Calculated properties

Compound	Space group	System	Method	Remark	Result	lab value
TiPd2	I4/mmm	-	PBEsol	-	V/N 14.9 Å³/atom	-
As1 B1 Ga1 Sb1	R3m	+0.8% biaxial strain parallel to (0001)	r2SCAN	-	V/N 20.8 Å³/atom	-
B2 MgAg	Pm-3m	-	PBEsol	-	incompressibility 73 GPa	bulk modulus 66 GPa
Ag1 Al1	P-3m1	-	PET-OMAD-S (machine-learned potential)	without LO-TO splitting	top zone-centre optical mode 321 cm^-1	-
Ru4 Sc1 Zr3	Im-3m	-	PET-OMAD-S (machine-learned potential)	-	enthalpy of formation -0.66 eV per atom	-
Ru2RhNi	P3m1	-	PBEsol	-	ρ(300 K) 12.0 μΩ cm	-
GeSi3	P-4m2	-	GW (G₀W₀@LDA)	-	theoretical E_g^dir 1.094 eV	-
BaBe2N2	I4/mcm	-	PET-OMAD-S (machine-learned potential)	-	V/N 13.2 Å³/atom	-
Cu1 Ir1 Pt1 Ru1	P4mm	-	PBEsol	-	enthalpy of formation -0.03 eV per atom	-
zinc blende SiGe	-	(001) plane strained biaxially by +1%, remaining dimensions unchanged	LDA	-	average electron effective mass 0.27 m_e	-
Au	Fm-3m	+3% biaxial strain in the (110) plane	MACE-MPA-0 (machine-learned potential)	-	strain energy per atom 13.04 meV per atom; mean biaxial stress (tension positive) 4.054 GPa	-
SnSi2	P3m1	-	PET-OMAD-S (machine-learned potential)	-	elastic modulus C44 28.59 GPa; isotropic Poisson ratio (VRH) 0.283; empirically estimated Vickers hardness 4.969 GPa; isotropic aggregate V_P 5.240 km/s; transverse sound velocity v_t of the polycrystalline aggregate 2.884 km/s; elastic Debye temperature θ_D 329.7 K	-
Cu1 Pd1 Sb1 Sn1	P3m1	at the lattice parameters of PdAuSnSb	PBEsol	-	ab-plane electron-phonon resistivity at room temperature 13.45 μΩ cm; phonon-limited resistivity along the c axis at room temperature 21.37 μΩ cm; electron-phonon mass enhancement parameter λ 0.532; electron mean free path (EMFP) at room temperature 7.549 nm	-
Cr3Si-type Nb3Sb	-	-	r2SCAN	doubtful	electron-phonon mass enhancement parameter λ 0.373; electron mean free path (EMFP) at room temperature 5.261 nm	electron–phonon coupling constant 0.3 (A15)
Se1 Zn1	-	[001] axis strained by +2%, remaining dimensions unchanged	PBEsol	-	average electron effective mass 0.09 m_e	unstrained Se1 Zn1 (F-43m): electron mass 0.16 m_e (298 K, density-of-states)
Al	-	[001] axis strained by +2%, remaining dimensions unchanged	PBEsol	-	ρλ perpendicular to the c-axis 5.122 10⁻¹⁶ Ω m²; ρ_0λ along c 4.914 10⁻¹⁶ Ω m²; strain energy per atom 2.371 meV per atom; applied uniaxial stress (σ > 0 for tension) 2.216 GPa	-
KTaO3	Pm-3m	+1% biaxial strain in the (001) plane	LDA (VWN)	-	theoretical band gap 2.00 eV	KTaO3 (Pm-3m): band gap 3.5 eV (n-type)
β-Zr	Im-3m	-	PBEsol	-	volumetric mass density 6.942 g/cm3; mean NN distance 3.049 Å; a-axis lattice constant 3.521 Å; minimum Zr–neighbor distance d_min 3.049 Å	density 6.45 g/cm³ (β, high-temperature phase, first solid formed on freezing), a = 3.609 Å (β, bcc, above 863 C)
rutile MgF2	P4_2/mnm	+1% [001] uniaxial strain	LAK	-	theoretical E_g^dir 7.941 eV	unstrained MgF2 (P42/mnm): band gap 12.2 eV
bromargyrite (AgBr)	-	-	PBEsol	-	average electron effective mass 0.18 m_e	electron mass 0.287 m_e
RuCoSi2	P4/mmm	on the lattice of RuCoAl2	PBEsol	-	elastic Debye temperature θ_D 408.4 K	-
La1 Sr1	P4/mmm	-	PBEsol	-	volumetric mass density 4.556 g/cm3; mean NN distance 3.752 Å; Sr–neighbour distance averaged over the 12 closest atoms 3.887 Å; La–neighbour distance averaged over the 12 closest atoms 3.887 Å	-
TlSe-type TlInTe2	I4/mcm	at the lattice parameters of TlInSe2	LDA	-	average DOS within approximately ±0.2 eV of the Fermi level 0.081 states/eV per atom	-
Al5 Mo1 Ta1 Ti1	P4/mmm	-	PBEsol	-	frequency of the lowest Γ-point optical mode (negative values denote imaginary frequencies) 127.0 cm^-1	-